formula; space group; case; functional; remark; result; experiment
Au4InSb3; Cmmm; -; r²SCAN+rVV10; -; "rigidity modulus 21 GPa; elastic modulus 58 GPa"; -
La8Ge5Te; I-4; -; DFT-r2SCAN; the magnetic order is undecided; "maximum local magnetic moment 0.09 Bohr magnetons; volume magnetization μ0M 0.04 T; magnitude of the spin polarization at the Fermi level 31 %; lowest energy among non-FM spin configurations, referenced to FM 1 meV per magnetic atom"; -
alpha-germanium(II) sulfide; -; temperature: 300; r²SCAN+D3; -; c-axis lattice thermal conductivity at 300 K from the Boltzmann transport equation with r2SCAN 4.36 W/mK; thermal conductivity 2 W/(m K) (single crystal, 298 K, approximate)
Co3Sn7; Im-3m; -; DFT-r2SCAN; -; bulk modulus B0 104 GPa; -
yttrium zirconium nitride Y2Zr2N3; R-3m; -; DFT-PBEsol; -; E_f -1.61 eV atom⁻¹; -
Ga5P3Se3; Pmm2; carriers: holes; HSE06 with spin-orbit coupling where it matters, averaged at 300 K, over all directions; -; average effective mass of holes with the HSE06 hybrid functional 0.69 m_0; -
Zn4BeS5; I-4m2; -; DFT-r2SCAN; -; "phononic thermal conductivity κph parallel to the crystallographic a axis at 300 K from the BTE at the r2SCAN level 21.37 W/mK; phonon thermal conductivity along b at 300 K from r²SCAN Boltzmann transport calculations 21.37 W/mK; c-axis lattice thermal conductivity at 300 K from the Boltzmann transport equation with r2SCAN 15.85 W/mK; phonon mean free path at which the normalized cumulative κL reaches 0.5 (BTE with r2SCAN, T = 300 K) 231.2 nm; direction-averaged phonon thermal conductivity of the isotopically pure crystal at 300 K from the Boltzmann transport equation with r2SCAN 20.66 W/mK; τ_4ph⁻¹/τ_tot⁻¹ for heat-carrying modes (r2SCAN-BTE, T = 300 K) 12.3 %"; -
CrVMoO7; P-1; -; Boltzmann equation in r²SCAN+U; -; "proportion of κ_lat carried by intermode tunnelling at 300 K calculated with r2SCAN+U 18.2 %; mean fractional phonon linewidth ⟨Γ/ω⟩ at T = 300 K from r²SCAN+U 2.9 %"; -
magnesium iridium oxide Mg3IrO6; R-3; -; r²SCAN, Reuss's bound at 300 K; -; bulk modulus in the Reuss approximation at T = 300 K from the r2SCAN meta-GGA 136.4 GPa; -
gold antimonide Au2Sb; P-3m1; -; r²SCAN+rVV10; with spin-orbit coupling; ΔE vs. competing phases 73 meV/atom; -
zinc indium gallium telluride ZnInGaTe4; I-4; -; r²SCANh; -; E_f -0.53 eV atom⁻¹; -
hafnium nickel phosphide Hf4NiP; I422; -; r²SCAN, from the Fermi surface; -; direction-averaged plasma frequency 2.82 eV; -